Within ωB97X, chalcopyrite ZnSnN2 in I-42d (at 7.5 GPa) is found to have a volume of 13.0 A^3/atom.
Within PBEsol, HfTiIn in No. 129 is found to have an average DOS within approximately ±0.2 eV of the Fermi level of 0.933 states/eV per atom, an elastic tensor component C11 of 120.5 GPa, an elastic tensor component C12 of 96.16 GPa, an elastic tensor component C13 of 52.46 GPa, an elastic tensor component C33 of 218.8 GPa and an elastic tensor component C44 of -13.18 GPa.
Within r2SCAN, Be2SSe in No. 115 is found to have a volume of 15.8 A^3/atom.
ZrRuPdSi2 in No. 119 was studied in r2SCAN, where its density ρ equals 7.613 g/cc, its mean nearest-neighbour distance equals 2.481 Å, its a equals 3.935 Å, its lattice parameter c equals 9.998 Å and its average distance from the Pd site to its 4 nearest neighbors equals 2.382 Å.
Within LDA, Ba2Au in P-3m1 is found to have a calculated Eg of 0.00 eV.
Within r²SCAN+D3(BJ), infinite-layer SrCuO2 is found to have a volume of 13.0 A^3/atom.
Within MS2, YMgAl in No. 74 is found to have a heat of formation of -0.31 eV/atom.
MgIrAgIn in No. 216 was studied in SCAN, where its volume equals 16.7 A^3/atom.